AmNi2GeP (I4mm) / DFT-r2SCAN / nearest-neighbour bond length d(Ni–P) 2.27 Å / nearest-neighbour bond length d(Ni–Ge) 2.36 Å / nearest-neighbour bond length d(Am–Ni) 3.07 Å
YPtGe2 (Cmcm) / DFT-r2SCAN (remark: metallic, and in good metals electrons carry most of the heat) / B/G 3.49 / longitudinal sound velocity 4.15 km s⁻¹ / vt 1.89 km s⁻¹ / Debye velocity 2.13 km s⁻¹ / Debye temperature (ΘD) 236 K / amorphous limit of the lattice thermal conductivity 0.61 W/mK
WMo2NiB3 (Cmcm) / DFT-r2SCAN / avg. Bader vol. (W) 12.7 Å³ / avg. Bader vol. (Mo) 12.4 Å³ / avg. Bader vol. (Ni) 10.1 Å³ / avg. Bader vol. (B) 8.0 Å³
NiPt5Se12 (C2/m) / r²SCAN+rVV10 / K0 45 GPa